Compound & Symmetry & System & Theory & Remark & Result \\
\hline
amorphous 2:1:1 indium-gallium-zinc oxide & - & O atom (bonded to 1 In and 2 Ga; 3.56 Å from the defect) at an O vacancy (charge 0; the missing O was bonded to 3 In and 1 Ga; nearest metals In at 1.5 Å, In at 1.9 Å, Ga at 2.4 Å, In at 2.8 Å and Zn at 3.2 Å) & r2SCAN & such values missed their lab check; a learned potential made the glass; includes a lasting rearrangement of the glass & ¹⁷O quadrupolar coupling constant C_Q 3.66 MHz; ηQ 0.44 \\
AlRu & Pm-3m & Mg diffusing by the vacancy mechanism, occupying the Ru lattice site, associated with a missing Ru atom & r2SCAN & not checked against measurements & Eb(solute–vacancy), with Eb > 0 for attraction 0.25 eV \\
amorphous 3:2:1 indium-gallium-zinc oxide & - & O atom (bonded to 1 In and 2 Ga; 2.67 Å from the defect) at an O vacancy holding one H (charge -1; as H on metal; the missing O was bonded to 2 In and 2 Ga; nearest metals In at 2.0 Å, In at 2.3 Å, Ga at 2.3 Å, Ga at 2.3 Å and In at 2.9 Å) & LAK on r2SCAN geometries & such values missed their lab check; a learned potential made the glass; it may ionize in a larger cell; metals trap two of the electrons, and in HSE06 such forms are almost never as stable as charge +1; the sign means little, as η is near 1 & ¹⁷O quadrupolar coupling constant C_Q -4.81 MHz \\
the reaction Ta(N(CH3)2)3(NH3)* → Ta(N(CH3)2)2(NH3)* + N(CH3)2* on N-terminated ε-TaN(10-11) & - & - & r2SCAN+rVV10//rev-vdW-DF2 & this method puts whole depositions too far uphill & reaction energy with each species adsorbed separately -1.05 eV \\
Pt(PF₃)(ads) → Pt(ads) + PF₃(ads) on PtSi(011) (Si termination, axis order b < a < c) & - & - & optB88-vdW//rev-vdW-DF2 & this method puts whole depositions too far uphill & reaction energy with each species adsorbed separately 1.40 eV \\
AlTi & P4/mmm & C at a vacancy trap on the Ti sublattice, C with 2 Al and 3 Ti neighbors, incl. vacancy formation, μ_C from CH₄ with H₂ released, μ_Ti from pure Ti & PBEsol on rescaled r2SCAN geometries & not checked against measurements; run without spin, though r2SCAN would give the crystal moments; a site further from the vacancy may bind it more & heat of solution without zero-point correction 2.99 eV; energy of solution corrected for zero-point vibrations using r2SCAN frequencies 2.44 eV \\
bare W(110) versus amorphous SiO2 with 4.1 OH per nm² & - & initial uptake of WCl5 after the inhibitor bis(dimethylamino)dimethylsilane (100 Pa; a layer with a one-molecule gap in each cell wherever it stays), precursor at 10 Pa & transition-state theory on r2SCAN+rVV10 (no better than guessing on published processes) & this method missed its lab check on sticking probabilities; first steps on ideal surfaces, not a film's selectivity; one patch of a glass that a learned potential made; the slab has a lower form; this approach missed its lab check on selectivity; uptake on W(110) may be too high & lg of the substrate-to-substrate uptake rate ratio, W(110) divided by SiO₂, T = 250 °C 5.6 \\
polar orthorhombic (Pca21) HfO2 with Ga on 12.5% of the cation sites and Nb on 12.5% of the cation sites & - & stress-free, one quasi-random Hf24Ga4Nb4O64 cell, single domain, axis 1 the long one and 3 along the polarization as counted from fluorite & r2SCAN & not checked against measurements & elastic stiffness C44 76 GPa; elastic stiffness C55 43 GPa; elastic stiffness C66 88 GPa \\
clean Si0.25Ge0.75(001)-2×1 & - & reaction Si2H6(g) → Si2H5* + H* (dissociative adsorption) at the two atoms of one dimer (bare Si and bare Si), 2.51 nm² cell & r2SCAN+rVV10 & not checked against measurements; one random arrangement of the alloy & adsorption energy before reaction (negative if bound) -0.51 eV; energy of reaction, from isolated reactants to product -2.47 eV \\
AlSb & F-43m & Zn on Al's site & DD-RSH-CAM & this method missed its lab check & most positive thermodynamically stable charge state 0.00 e; q_min (lowest stable charge state) -1 e \\
amorphous Si3N4 with 4.3 NH2 and 4.3 NH per nm² & - & (cyclopentadienyl)tris(dimethylamido)hafnium adsorbed on a full inhibitor layer of benzenethiol (bound by PhSH + NH2* → C6H5S* + NH3; 3.4 per nm²), 1.16 nm² cell & transition-state theory on ωB97M-V//r2SCAN+rVV10 & not checked against measurements; one patch of a glass that a learned potential made; the slab has a lower form; with estimated vibrations & base-10 logarithm of the rate constant for desorption of the intact molecule in s⁻¹ at 150 °C 9.9; base-10 logarithm of the rate constant for desorption of the intact molecule in s⁻¹ at 250 °C 11.7; base-10 logarithm of the rate constant for desorption of the intact molecule in s⁻¹ at 350 °C 12.9 \\
α-TeO₂ & - & point defect Sn_Te & HSE06 & a further charge may be stable & most positive thermodynamically stable charge state 0.00 e; q_min (lowest stable charge state) -2 e \\
elementary step CH₃CH₂C* → CH₃CHC* + H* on β-Mo₂N(001) (Mo/N termination) & - & - & rev-vdW-DF2 & - & length of the breaking C-H bond in the transition state 1.74 Å; magnitude of the imaginary vibrational wavenumber at the saddle point, slab kept rigid 683 cm-1; Bader charge on the adsorbate in the transition state (net) -1.10 e; ZPE correction to the forward barrier -0.12 eV \\
gas-phase dissociative ionization e⁻ + Et2S → CH3CHSCH2CH3⁺ + H + 2 e⁻ & - & parent molecule: diethyl sulfide & CCSD(T)//ωB97X-D3(BJ) & not checked against measurements & thermodynamic threshold energy at 0 K 10.25 eV \\
the reaction MoF2* → MoF* + F* on Mo(110) precovered with 8.0 N per nm² & - & 1.12 nm² cell & rev-vdW-DF2 & this method puts whole depositions too far uphill; the surface itself rearranges & reaction energy with each species adsorbed separately 0.11 eV \\
Ga₂O₃ in the amorphous phase & - & Ga atom (with a share of the trapped electrons; neighbours O at 1.87, 1.90 and 1.93 Å; nearest metal Ga at 2.46 Å; 1.66 Å from the defect) at an O vacancy (charge 0; the missing O was bonded to 3 Ga; nearest metals Ga at 1.7 Å, Ga at 1.9 Å, Ga at 3.1 Å, Ga at 3.2 Å and Ga at 3.7 Å) & LAK ΔSCF on r2SCAN geometries & not checked against measurements; a learned potential made the glass; includes a lasting rearrangement of the glass & Ga 2p core-level binding energy shift relative to the Ga average in the defect-free film -0.52 eV \\